Compound; Symmetry; System; Functional; Remark; Result
ordered Sn0.5Si0.5; P6_3/mmc; -; DFT-HSE06; doubtful: it includes the strain energy of another functional's geometry; formation energy 0.11 eV per atom
La4As2TeS; Imma; -; PET-OMAD-S (machine-learned potential); -; "shear modulus (Hill average) 24.18 GPa; Young's modulus (Hill average) 65.08 GPa; Poisson's ratio (Hill average) 0.346; longitudinal speed of sound in a polycrystal 4.054 km/s; transverse speed of sound in a polycrystal 1.968 km/s; elastic Debye temperature 214.9 K"
La6IrCoPt2; R3; point defect Sr_La (site 2 of 2), 1 out of 24; DFT-r2SCAN; -; density of states within about 0.4 eV of the Fermi level 0.745 states/eV per atom
YZrBi(100) slab; I4/mmm; d_slab = 8.5 Å; DFT-PBEsol; -; work function 3.70 eV
ordered In0.5Ga0.5F3; P-31c; -; DD-r2SCANH; -; "computed widest gap near the Fermi level 10.38 eV; computed gap between filled and empty levels 10.38 eV"
RhCu3; I4/mmm; (100) surface, 5.5 Å film; vdW-DF3-opt1; -; work function 5.08 eV
Pb3S2Se; Immm; -; HSEsol+SOC; -; computed band gap 0.23 eV
Ti4MoWCr6; I4/mmm; -; DFT-r2SCAN; doubtful: a missing or small moment may come from starting with too little spin, or none; bulk modulus 201 GPa
Ru4Rh; P-3m1; -; DFT-r2SCAN; -; "lattice constant a 2.704 Å; lattice constant c 21.38 Å"
Sn5BiSe6(010) slab; C2/m; d_slab = 6.2 Å; DFT-HSE06; doubtful; density of states within about 0.2 eV of the Fermi level 0.198 states/eV per atom
Al; Immm; point defect Nb_Al, 1 out of 48; DFT-HSE06; -; density of states within about 0.4 eV of the Fermi level 0.375 states/eV per atom
PtSSe; Cm; nanosheet, layer number N = 1; rVV10; -; computed band gap 1.44 eV
Sr2AcYO4I2; Amm2; -; DFT-r2SCAN; -; mean distance from Y to its 4 nearest neighbours 2.193 Å
LaCrS3; Pnma; (001) surface, 19.4 Å film; DFT-PBEsol; -; work function 4.49 eV
MgCd5S2Te4; P1; neutral point defect H_i, vs. pure elements, 24 atoms/cell; DFT-r2SCAN; -; formation energy 1.81 eV
MnPt7Si2; I4/mmm; -; DFT-PBEsol; not the ground state; formation energy -0.58 eV per atom
ScV2Ga4(101) slab; I4/mmm; d_slab = 12.0 Å; r2SCAN+D3(BJ)-ATM; doubtful: it includes the strain energy of another functional's geometry; surface energy 1.89 J/m²
InSeO3F(001) slab; P-1; d_slab = 6.5 Å; SevenNet-l3i5 (machine-learned potential); -; surface energy 0.21 J/m²
MnAl; Pm-3m; point defect Be_Mn, with 6.25% beryllium; vdW-DF-cx; -; "density of states within about 0.4 eV of the Fermi level 0.969 states/eV per atom; spin polarisation near the Fermi level -69.53 %; net spin moment of the cell 27.17 μB; largest spin moment on one atom 2.060 μB"
Sr4PbSe5; I4/m; (100) surface, 19.6 Å film; PBEsol+D3; -; ionization energy 4.14 eV
FeAg3F7; Cmmm; -; AM05; not the ground state; "density of states within about 0.4 eV of the Fermi level 0.545 states/eV per atom; spin polarisation near the Fermi level 33.68 %; largest spin moment on one atom 3.993 μB"
TiVC2(11-20) slab; P6_3/mmc; d_slab = 6.0 Å; DFT-PBEsol; -; surface energy 3.38 J/m²
ZrIr2Ni; P4/mmm; point defect Hf_Zr, with 25% hafnium; MS1; -; density of states within about 0.4 eV of the Fermi level 0.711 states/eV per atom
Mg10SeSTe8; C222; -; DFT-HSE06; -; formation energy -1.10 eV per atom
RbScGeCl6; P312; -; rSCAN; -; "computed widest gap near the Fermi level 3.450 eV; computed gap between filled and empty levels 3.450 eV"
Ti3NbAl2C2; P3m1; neutral point defect Nb_Ti (site 3 of 3), vs. pure elements, 32 atoms/cell; rSCAN; doubtful: it includes the strain energy of another functional's geometry; formation energy 0.21 eV
Ni2SiO4; Fd-3m; F substituting for O, 1 in 16; DFT-r2SCAN; -; "net spin moment of the cell 15 μB; largest spin moment on one atom 1.696 μB"
Y6C2PS3; C2/m; point defect Si_C, 1 out of 6; WC; -; density of states within about 0.4 eV of the Fermi level 0.178 states/eV per atom
YGa4; Imma; (100) surface, 4.4 Å film; PET-OMat-S (machine-learned potential); -; surface energy 0.81 J/m²
CaAg2GaS4(100) slab; I-42m; d_slab = 13.6 Å; HISS; -; computed band gap 0.00 eV
Ca3Cu7Ga2; C2/m; Si substituting for Ga, 1 in 6; DFT-HSE06; -; density of states within about 0.4 eV of the Fermi level 0.383 states/eV per atom
CsCl-type IrAl; -; point defect Zn_Ir, 1 out of 16; MS0; -; density of states within about 0.4 eV of the Fermi level 0.223 states/eV per atom